Computed values

(0001)-cut slab of B4 (wurtzite, P63mc) GaN with 7 cationic layers and vacuum on both sides, 2×2 cell (35 Å²), OH⁻ on the +P face and H⁺ on the −P face, 3 each, 1 Y-for-Ga substitution(s) in the outermost cation layer at the +P surface by r²SCAN+rVV10 (remark: not checked against measurements) -> mean bond-vector displacement upon doping in cation plane 7, counted from the positive polarization face 0.00 Å